Computed values

We ran r2SCAN on a (001) slab of rutile HfO₂ (space group P4₂/mnm) (8.0 Å film) and found that its electron affinity is 1.59 eV. Experimentally, HfO2 (phase not stated) has an electron affinity of 2.7 eV. We ran PBE on an In_Ta center in hexagonal TaWS₂Se₂ (space group P6̄m2) (1 in 4) and found that its density of states within about 0.4 eV of the Fermi level is 0.264 states/eV per atom. When monoclinic Y₂CdZrO₆ (space group P2₁/c) is calculated with PBE, the formation energy is -2.95 eV per atom. We ran PBE on a sheet of GaSe and found that its lattice constant a is 3.813 Å, its mean distance to the nearest neighbour is 2.482 Å, its height between the outermost atoms is 4.821 Å and its mean distance from Se to its 3 nearest neighbours is 2.496 Å. When Zr substituting for Y in LaYO3 (space group P3m1) (1 in 6) is calculated with SevenNet-0 (machine-learned potential), the substitution energy is 1.36 eV. We ran r²SCAN+rVV10 on a Zn_Ga center in hexagonal Cu₆GaSn (space group P6̄m2) (1 in 6) (remark: doubtful: it includes the strain energy of another functional's geometry) and found that its substitution energy is 0.15 eV. When a B_Si center in hexagonal SiO₂ (space group P6₃22) (1 in 12) is calculated with PBE, the computed widest gap near the Fermi level is 5.191 eV and the computed gap between filled and empty levels is 0.000 eV. In the lab, undoped SiO2 (amorphous, fused silica) shows a band gap of 8.9 eV. When tetragonal SrFe₂As₂ (space group I4/mmm) is calculated with SevenNet-0 (machine-learned potential), the formation energy is -0.59 eV per atom.